DFT results

When CaGeNi in I41md is calculated with r2SCAN meta-GGA, the electrons per atom (filled shells, Ni 3d) is 9.0, the band centre from the Fermi level (filled shells, Ni 3d) is -1.77 eV, the electrons per atom (filled shells, Ge 4s) is 1.6, the band centre from the Fermi level (filled shells, Ge 4s) is -8.67 eV, the electrons per atom (filled shells, Ge 4p) is 3.6 and the band centre from the Fermi level (filled shells, Ge 4p) is -2.52 eV.
When AuGe13PSi17 in P1 is calculated with r2SCAN meta-GGA, the electrons per atom (filled shells, Au 5d) is 9.5, the band centre from the Fermi level (filled shells, Au 5d) is -5.42 eV, the electrons per atom (filled shells, Ge 4s) is 1.3, the band centre from the Fermi level (filled shells, Ge 4s) is -9.48 eV, the electrons per atom (filled shells, Ge 4p) is 2.7 and the band centre from the Fermi level (filled shells, Ge 4p) is -3.91 eV.
When HgO6PbTi2 in C2/c is calculated with r2SCAN meta-GGA, the electrons per atom (filled shells, Ti 3d) is 2.0, the band centre from the valence band top (filled shells, Ti 3d) is -3.48 eV, the electrons per atom (filled shells, O 2p) is 4.9 and the band centre from the valence band top (filled shells, O 2p) is -2.82 eV.
When AcMoO6Sc in P312 is calculated with r2SCAN meta-GGA, the electrons per atom (filled shells, Mo 4d) is 3.3, the band centre from the valence band top (filled shells, Mo 4d) is -4.10 eV, the electrons per atom (filled shells, O 2p) is 4.8 and the band centre from the valence band top (filled shells, O 2p) is -1.91 eV.
When AsCTi2 in R3m is calculated with r2SCAN meta-GGA, the electrons per atom (filled shells, Ti 3d) is 2.9, the band centre from the Fermi level (filled shells, Ti 3d) is -2.55 eV, the electrons per atom (filled shells, C 2p) is 3.4, the band centre from the Fermi level (filled shells, C 2p) is -3.43 eV, the electrons per atom (filled shells, As 4s) is 1.6 and the band centre from the Fermi level (filled shells, As 4s) is -11.31 eV.
When FrGa(SO4)2 in P-3 is calculated with r2SCAN meta-GGA, the electrons per atom (filled shells, O 2p) is 4.9 and the band centre from the valence band top (filled shells, O 2p) is -2.73 eV.
We ran r²SCAN+rVV10 on C14H16O8S in P21 and found that its electrons per atom (filled shells, C 2p) is 2.7, its band centre from the valence band top (filled shells, C 2p) is -4.55 eV, its electrons per atom (filled shells, H 1s) is 0.6, its band centre from the valence band top (filled shells, H 1s) is -4.79 eV, its electrons per atom (filled shells, O 2p) is 4.5 and its band centre from the valence band top (filled shells, O 2p) is -3.60 eV.
We ran r2SCAN meta-GGA on CuNaTe in P4/nmm and found that its electrons per atom (filled shells, Cu 3d) is 9.9, its band centre from the valence band top (filled shells, Cu 3d) is -2.38 eV, its electrons per atom (filled shells, Te 5s) is 1.8, its band centre from the valence band top (filled shells, Te 5s) is -11.71 eV, its electrons per atom (filled shells, Te 5p) is 5.1 and its band centre from the valence band top (filled shells, Te 5p) is -3.25 eV.